| crystal | symmetry | system | functional | remark | result | observed |
|---|---|---|---|---|---|---|
| Mo$_{2}$RuB$_{2}$ | P4/mnc | - | r²SCAN | - | shear modulus μ 148 GPa; Young's modulus (Y) 386 GPa | - |
| MgHgCd2S4 | I-42m | - | DD-r2SCANH with spin-orbit coupling | - | theoretical E$_{gap}$ 2.69 eV | - |
| Ce$_{3}$Rh$_{7}$Sb$_{4}$ | C2/m | - | r²SCAN | the magnetic order is undecided | total magnetic moment per atom 0.08 μB per atom | - |
| B2 YIr | Pm$\bar{3}$m | - | r²SCAN | the magnetic order is undecided | maximum on-site magnetic moment 0.22 Bohr magnetons; magnetisation μ$_{0M}$ 0.00 T; magnitude of the spin polarisation P at the Fermi energy 0.00 %; ferromagnetic stabilization energy relative to the lowest competing magnetic order -3 meV per magnetic atom | - |
| Be16Ge8Si7CP32 | I-4 | - | r2SCANh | - | ΔE$_{f}$ -0.36 eV/atom | - |
| Hf$_{3}$Se$_{2}$ | I4/mmm | (001)-oriented surface, sites: 1 | RPA, on RPBE's structures | - | hydrogen adsorption energy in the random phase approximation 0.84 eV; E$_{ads}$^RPA(OOH) 3.68 eV; RPA adsorption energy of H relative to that of OOH -2.84 eV | - |
| Pr$_{4}$Rh$_{7}$Sb$_{6}$ | Im$\bar{3}$m | - | r²SCAN | 4f moments left out | total magnetic moment per atom 0.00 μB per atom | - |
| Ca$_{2}$VO$_{3}$ | P$\bar{3}$m1 | - | r2SCAN+U | - | O vacancy formation energy E$_{vac}$ at the surface 6.12 eV | - |
| Sr$_{2}$Mg$_{12}$Pt$_{7}$ | P$\bar{6}$ | (12$\bar{3}$1)-oriented surface | r²SCAN | - | surface energy per unit area 0.98 J/m2 | - |
| SrCa5O6 | P-3m1 | - | r²SCAN | - | density ρ 3.72 g/cm^3; energy relative to competing phases 16 meV/atom; E$_{coh}$ per atom 5.60 eV/atom | - |
| Ti$_{5}$VC$_{3}$ | C2/m | - | r²SCAN | - | density ρ 4.67 g/cm^3; energy relative to competing phases 67 meV/atom; E$_{coh}$ per atom 6.35 eV/atom; Fermi-level density of states 0.56 per eV per atom | - |
| K$_{2}$Zn$_{3}$O$_{4}$ | C2/c | - | r²SCAN | - | ΔE$_{f}$ -1.59 eV/atom | - |
| CaBi$_{2}$SnO$_{6}$ | R3 | - | HSE06 | - | theoretical E$_{gap}$ 4.34 eV | - |
| Heusler Ni$_{2}$NbGa | - | (111)-oriented surface, spin-restricted | r²SCAN | - | WF 4.83 eV | - |
| BaEr$_{2}$Te$_{4}$ | Pnma | anion: Te | r2SCAN+rVV10 | - | hydrolysis energy (forming H$_{2}$Te) -0.73 eV per H₂O | - |
| Al4CO4 | Cmc21 | - | derived from HSE06, and from the study of self-trapping (r2SCAN, with the carrier's self-interaction removed), with any spin-orbit correction | - | theoretical energy gap, corrected for any spin-orbit coupling, minus the depth of the self-trapped hole (STH) state measured from the VBM 3.31 eV | - |
| CdZn$_{2}$Te$_{3}$ | Cc | - | HSE06 | - | theoretical minimum direct band gap 2.01 eV | - |
| CaHf2N3 | Pnma | (203) surface | r²SCAN | - | WF 1.77 eV | - |
| monoclinic PaTaO₅ | #15 | hydrogen interstitial (Hᵢ) | r2SCAN, against HSE06's band edges | - | donor transition level below the conduction band minimum 0.63 eV; trap depth of the deepest defect level, relative to the nearest band edge 0.63 eV; energy of the defect's acceptor level (E$_{VBM}$ = 0) 3.92 eV; defect formation energy of interstitial hydrogen in the +1 charge state for E$_{F}$ at the top of the valence band -2.22 eV | - |
| Gd$_{3}$Ni$_{6}$In$_{2}$ | Im$\bar{3}$m | - | r²SCAN | - | shear modulus μ 46 GPa; Young's modulus (Y) 118 GPa | - |
| Cu$_{2}$SiSe$_{2}$S | Imm2 | - | r2SCAN+rVV10 | - | elongation of the equilibrium crystal shape 1.33; flatness of the Wulff polyhedron 1.288; percentage area of the main crystallographic form in the equilibrium habit 32 %; Wulff-averaged surface energy 0.41 J/m2; E$_{f}$ of a 5 nm nanoparticle -0.309 eV/atom; equilibrium morphology sphericity 0.86 | - |
| GeTe | Cmc21 | - | r2SCAN+rVV10 | - | density ρ 6.22 g/cm^3; E$_{coh}$ per atom 3.32 eV/atom | GeTe (R3m): cohesive energy 589 kJ/mol (heats of formation); GeTe (rhombohedral, R3m): density 6.19 g/cm³ |
| Hf$_{2}$NiGa$_{3}$ | Cm | (20$\bar{1}$)-oriented surface | the study of adsorption in HSE06+D4 (starting from r2SCAN's structures) | on one of two sides that nearly tie | HSE06-D4 E$_{ad}$ of H -0.58 eV | - |
| CaSiP$_{2}$ | P4$_{1}$2$_{1}$2 | Bi$_{Si}$ | the study of a defect (r2SCAN, against HSE06's band edges) | - | formation energy of the defect with the Fermi level at mid-gap, under growth conditions that favour it 1.59 eV | - |